{"formula": "amorphous In-Ga-Zn-O (In:Ga:Zn = 3:1:2)", "case": "In atom (neighbours O at 2.05, 2.06, 2.14, 2.14 and 2.20 Å; nearest metal In at 3.23 Å; 2.59 Å from the defect) at an O vacancy (charge +2; the missing O was bonded to 3 In; nearest metals In at 2.1 Å, In at 2.2 Å, In at 2.6 Å, In at 2.7 Å and Zn at 3.6 Å)", "xc": "r²SCAN", "remark": "such values missed their lab check, which had only other elements; a learned potential made the glass", "quadrupole coupling C_Q of ¹¹⁵In [MHz]": 251, "field-gradient asymmetry η": 0.16}
{"formula": "amorphous In2O3", "case": "In atom (bonded to 5 O; 3.69 Å from the defect) at interstitial H (charge -1; as H on metal; nearest metals In at 1.8 Å, In at 2.0 Å, In at 2.2 Å, In at 3.0 Å and In at 3.4 Å)", "xc": "LAK on r²SCAN geometries", "remark": "such values missed their lab check, which had only other elements; a learned potential made the glass; usually not the lowest form at this charge; includes a lasting rearrangement of the glass", "quadrupole coupling C_Q of ¹¹⁵In [MHz]": -129}
{"formula": "amorphous In-Ga-Zn-O (In:Ga:Zn = 4:1:1)", "case": "In atom (bonded to 5 O; to 4 O without the defect; 3.70 Å from the defect) at an O vacancy holding two H (charge 0; as two H on metals; the missing O was bonded to 4 In; nearest metals In at 2.2 Å, In at 2.2 Å, In at 2.2 Å, In at 2.3 Å and In at 3.7 Å)", "xc": "r²SCAN", "remark": "such values missed their lab check, which had only other elements; a learned potential made the glass; includes a lasting rearrangement of the glass", "quadrupole coupling C_Q of ¹¹⁵In [MHz]": 220, "field-gradient asymmetry η": 0.52}
{"formula": "am-InGaZnO4", "case": "In atom (bonded to 6 O at 2.11 to 2.32 Å), no defects, quench #3", "xc": "LAK on r²SCAN geometries", "remark": "such values missed their lab check, which had only other elements; a learned potential made the glass", "quadrupole coupling C_Q of ¹¹⁵In [MHz]": -177}
{"formula": "a-InGaO (In:Ga = 1:1)", "case": "In atom (bonded to 7 O at 2.12 to 2.40 Å), no defects, quench #4", "xc": "r²SCAN", "remark": "such values missed their lab check, which had only other elements; a learned potential made the glass", "quadrupole coupling C_Q of ¹¹⁵In [MHz]": -187, "field-gradient asymmetry η": 0.52}
{"formula": "amorphous In-Ga-Zn-O (In:Ga:Zn = 10:1:1)", "case": "In atom (bonded to 6 O; 3.64 Å from the defect) at interstitial H (charge -1; as a hydroxyl; nearest metals Zn at 2.3 Å, Ga at 2.4 Å, In at 2.6 Å, In at 2.6 Å and In at 2.9 Å)", "xc": "r²SCAN", "remark": "such values missed their lab check, which had only other elements; a learned potential made the glass; it may ionize in a larger cell; metals trap two of the electrons, and in HSE06 such forms are almost never as stable as charge +1; includes a lasting rearrangement of the glass; the sign means little, as η is near 1", "quadrupole coupling C_Q of ¹¹⁵In [MHz]": -122, "field-gradient asymmetry η": 0.93}
{"formula": "amorphous In-Ga-Zn-O (In:Ga:Zn = 2:3:1)", "case": "In atom (neighbours O at 2.06, 2.10, 2.14, 2.33 and 2.54 Å; nearest metal Ga at 3.12 Å; 3.83 Å from the defect) at an O vacancy (charge +2; the missing O was bonded to 2 In, 1 Ga and 1 Zn; nearest metals Ga at 1.7 Å, Zn at 2.1 Å, In at 2.4 Å, In at 2.5 Å and In at 3.5 Å)", "xc": "r²SCAN", "remark": "such values missed their lab check, which had only other elements; a learned potential made the glass; includes a lasting rearrangement of the glass", "quadrupole coupling C_Q of ¹¹⁵In [MHz]": -320, "field-gradient asymmetry η": 0.31}
{"formula": "a-InZnO (In:Zn = 5:1)", "case": "In atom (bonded to 5 O at 2.07 to 2.24 Å), no defects, quench #2", "xc": "LAK on r²SCAN geometries", "remark": "such values missed their lab check, which had only other elements; a learned potential made the glass", "quadrupole coupling C_Q of ¹¹⁵In [MHz]": 375}
{"formula": "a-InGaO (In:Ga = 1:5)", "case": "In atom (bonded to 5 O; 3.73 Å from the defect) at an O vacancy (charge +2; the missing O was bonded to 1 In and 3 Ga; nearest metals In at 2.0 Å, Ga at 2.2 Å, Ga at 2.4 Å, Ga at 2.8 Å and Ga at 3.3 Å)", "xc": "HSE06 on r²SCAN geometries", "remark": "such values missed their lab check, which had only other elements; a learned potential made the glass; includes a lasting rearrangement of the glass", "quadrupole coupling C_Q of ¹¹⁵In [MHz]": 150}
{"formula": "amorphous In-Ga-Zn oxide (In:Ga:Zn = 5:1:6)", "case": "In atom (bonded to 5 O at 2.05 to 2.28 Å), defect-free, quenched sample 3", "xc": "r²SCAN", "remark": "such values missed their lab check, which had only other elements; a learned potential made the glass", "quadrupole coupling C_Q of ¹¹⁵In [MHz]": 127, "field-gradient asymmetry η": 0.41}
{"formula": "amorphous In-Ga-Zn oxide (In:Ga:Zn = 4:2:3)", "case": "In atom (bonded to 6 O; 2.73 Å from the defect) at interstitial H (charge -1; as a hydroxyl; nearest metals Zn at 2.3 Å, Zn at 2.5 Å, Zn at 2.7 Å, In at 2.7 Å and In at 2.8 Å)", "xc": "LAK on r²SCAN geometries", "remark": "such values missed their lab check, which had only other elements; a learned potential made the glass; it may ionize in a larger cell; metals trap two of the electrons, and in HSE06 such forms are almost never as stable as charge +1", "quadrupole coupling C_Q of ¹¹⁵In [MHz]": -161}
{"formula": "amorphous In-Ga-Zn-O (In:Ga:Zn = 5:1:3)", "case": "In atom (bonded to 6 O; 2.73 Å from the defect) at interstitial H (charge -1; as a hydroxyl; nearest metals Zn at 2.4 Å, In at 2.6 Å, In at 2.7 Å, In at 2.7 Å and In at 2.8 Å)", "xc": "HSE06 on r²SCAN geometries", "remark": "such values missed their lab check, which had only other elements; a learned potential made the glass; it may ionize in a larger cell; metals trap two of the electrons, and in HSE06 such forms are almost never as stable as charge +1; the sign means little, as η is near 1", "quadrupole coupling C_Q of ¹¹⁵In [MHz]": -185}
{"formula": "amorphous In-Ga-Zn-O (In:Ga:Zn = 1:3:2)", "case": "In atom (bonded to 5 O; 3.40 Å from the defect) at an O vacancy holding two H (charge 0; as two H on metals; the missing O was bonded to 2 In, 1 Ga and 1 Zn; nearest metals In at 1.6 Å, Ga at 1.8 Å, Zn at 2.7 Å, In at 3.3 Å and Ga at 3.8 Å)", "xc": "r²SCAN", "remark": "such values missed their lab check, which had only other elements; a learned potential made the glass; the structure isn't a minimum in HSE06; includes a lasting rearrangement of the glass", "quadrupole coupling C_Q of ¹¹⁵In [MHz]": -215, "field-gradient asymmetry η": 0.23}
{"formula": "a-InGaO (In:Ga = 3:1)", "case": "In atom (bonded to 5 O; to 6 O without the defect; 2.32 Å from the defect) at an O vacancy (charge +2; the missing O was bonded to 3 In and 1 Ga; nearest metals In at 2.2 Å, Ga at 2.3 Å, In at 2.3 Å, In at 2.8 Å and Ga at 3.1 Å)", "xc": "r²SCAN", "remark": "such values missed their lab check, which had only other elements; a learned potential made the glass; the sign means little, as η is near 1", "quadrupole coupling C_Q of ¹¹⁵In [MHz]": 346, "field-gradient asymmetry η": 0.95}
{"formula": "a-InZnO (In:Zn = 2:1)", "case": "In atom (bonded to 6 O; 3.69 Å from the defect) at an O vacancy (charge +2; the missing O was bonded to 3 In; nearest metals In at 2.2 Å, In at 2.2 Å, In at 2.8 Å, In at 3.3 Å and In at 3.6 Å)", "xc": "LAK on r²SCAN geometries", "remark": "such values missed their lab check, which had only other elements; a learned potential made the glass; includes a lasting rearrangement of the glass", "quadrupole coupling C_Q of ¹¹⁵In [MHz]": 230}
{"formula": "amorphous In-Ga-Zn oxide (In:Ga:Zn = 1:2:1)", "case": "In atom (bonded to 5 O at 2.10 to 2.20 Å), defect-free, quenched sample 1", "xc": "r²SCAN with semicore states", "remark": "such values missed their lab check, which had only other elements; a learned potential made the glass", "quadrupole coupling C_Q of ¹¹⁵In [MHz]": 269}